First-principles data

formula	symmetry	system	theory	remark	result
ordered Ag2Sn0.5Si0.5STe2	Cm	+1.2% uniaxial strain along [010]	r2SCAN	-	energy relative to the unstrained cell 0.349 meV/atom; uniaxial stress, positive in tension 0.349 GPa
Ni2CoCuIn2	P3m1	-1.5% biaxial strain in the (0001) plane	SevenNet-l3i5 (machine-learned potential)	-	energy relative to the unstrained cell 5.065 meV/atom; mean in-plane stress, positive in tension -3.881 GPa
Sn4SO7	R3	+1.5% shear strain between [0001] and [1-100]	r2SCAN	-	energy relative to the unstrained cell 0.737 meV/atom; shear stress 1.290 GPa
Zr5Ni4Al	P4/m	+1.6% uniaxial strain along [110], other dimensions held	MACE-MPA-0 (machine-learned potential)	-	energy relative to the unstrained cell 2.240 meV/atom; uniaxial stress, positive in tension 2.548 GPa
Cs2PdHgBr6	I4/mmm	-2% uniaxial strain along [100]	PBEsol	-	energy relative to the unstrained cell 0.682 meV/atom; uniaxial stress, positive in tension -0.337 GPa
Ge7S2SeTe4	R3m	-0.8% biaxial strain in the (0001) plane	SevenNet-l3i5 (machine-learned potential)	-	energy relative to the unstrained cell 0.726 meV/atom; mean in-plane stress, positive in tension -0.564 GPa
Ir12Co2Ni	I4/m	+1.6% biaxial strain in the (001) plane	r2SCAN	doubtful	energy relative to the unstrained cell 11.44 meV/atom; mean in-plane stress, positive in tension 8.176 GPa
RbSc5Te8	C2/m	+2% uniaxial strain along [100]	MACE-MPA-0+D3(BJ) (machine-learned potential)	-	energy relative to the unstrained cell 1.722 meV/atom; uniaxial stress, positive in tension 0.906 GPa